Simulation summary

1. hydroxylated monoclinic HfO2(-111) surface with 2.3 terminal and 2.3 bridging OH groups per nm², reaction O-H* + HfCl4 → O-HfCl3* + HCl at a full inhibitor layer of butanethiol (bound by BuSH + OH* → C4H9S* + H2O; 3.8 per nm²), less one molecule per cell,, simulation cell cross-section 1.31 nm²: rev-vdW-DF2//r²SCAN+rVV10 (remark: not checked against measurements) ΔE_rxn (separated reactants → adsorbed products) -1.05 eV, overall reaction energy, separated reactants to separated products -0.71 eV